Computed values

According to HSE06, a V_O–H complex near the m-HfO2(001)/a-SiO2 interface (a-SiO2 side of interface 1, d = 2.0 Å) (remark: one site in one model; includes a wider rearrangement of the stack; this method missed its lab check) has a CTL (+1/-1) relative to the m-HfO2 VBM of 5.01 eV.